DFT results

[r2SCAN, of the electrons alone] KLi₂In₂As₃ [P4̄m2, tetragonal]: refractive index = 3.042, birefringence Δn = 0.275
[r2SCAN, of the electrons alone, at long wavelengths] K2ScReO6 [R-3m]: refractive index = 2.082, birefringence Δn = 0.161
[r2SCAN, of the electrons alone, at long wavelengths] Th(UO₂)₆(SO₄)₈ [Fm3̄, cubic]: refractive index = 1.521, birefringence Δn = 0.000
[r2SCAN, of the electrons alone, at long wavelengths] La₂GeF₂ [P3̄m1, trigonal]: refractive index = 3.133, birefringence Δn = 1.047
[r2SCAN, of the electrons alone, at long wavelengths] PbBiO₂Cl [P4/mmm, tetragonal]: refractive index = 2.312, birefringence Δn = 0.124
[r2SCAN, of the electrons alone] ordered CuPSe₀.₅S₀.₅ [Cc, monoclinic]: refractive index = 3.548, birefringence Δn = 0.129
[r2SCAN, of the electrons alone, at long wavelengths] Rb₃GaF₆ [Fm3̄m, cubic]: refractive index = 1.428, birefringence Δn = 0.000
[PBEsol, of the electrons alone, at long wavelengths] KScTe₂ [R3̄m, rhombohedral]: refractive index = 2.922, birefringence Δn = 0.761
[r2SCAN, of the electrons alone, at long wavelengths] rubidium hexafluorozirconate [P3̄m1, trigonal]: refractive index = 1.468, birefringence Δn = 0.018
[r2SCAN, of the electrons alone, at long wavelengths] NaLi₆TaO₆ [R3̄m, rhombohedral]: refractive index = 1.773, birefringence Δn = 0.035
[r2SCAN, of the electrons alone, at long wavelengths] LuGaF₆ [Fm3̄m, cubic]: refractive index = 1.413, birefringence Δn = 0.000
[r2SCAN, of the electrons alone, at long wavelengths] AgInTe [Pnma, orthorhombic]: refractive index = 4.426, birefringence Δn = 0.493